When Y<sub>3</sub>AgZn<sub>2</sub> [P4/mmm] is calculated with DFT-HSE06, the B<sub>0</sub> is 63 GPa. We ran DFT-PBEsol on Ba3InO [Pm-3m] and found that its mean density of states in a window of roughly ±0.2 eV centred on E<sub>F</sub> is 0.925 states/eV per atom, its G<sub>Hill</sub> is 17.52 GPa, its E<sub>Hill</sub> is 45.30 GPa, its C11 is 57.12 GPa, its C12 is 26.00 GPa and its C44 is 18.97 GPa. We ran DFT-HSE06 on KRbSnCl<sub>6</sub> [P3m1] (remark: doubtful: the cell and its end members may not have kept one structure) and found that its E<sub>mix</sub> (ref. Rb<sub>2</sub>SnCl<sub>6</sub> and K<sub>2</sub>SnCl<sub>6</sub>, both P-3m1) is -0.099 meV atom⁻¹. We ran v2-sregTM on MnFe<sub>2</sub>In [Fm-3m] and found that its net magnetization is 0.51 μB per atom.